The band of the antisymmetric C-H stretch of CH3 bonded to Si (6 modes per cell) at the reacting site before the step O-SiMe3* + GaMe3 → O-GaMe2* + SiMe4 (earlier: SiMe3(NMe2) binds at O-H and loses NMe2 as HNMe2) on (101)-oriented alpha-cristobalite SiO2 with 4.9 Q3 Si-OH surface sites per nm² (supercell cross-section 1.6 nm²) was studied in r2SCAN+rVV10 (remark: such values missed their lab check in r2SCAN+rVV10), where its harmonic wavenumber of the lowest mode in the band equals 3089 cm^-1, its max. harmonic freq. in the band equals 3098 cm^-1, its band position in the harmonic approximation with the electric vector perpendicular to the surface equals 3097 cm^-1 and its ω_harm (E ∥ surface) equals 3091 cm^-1.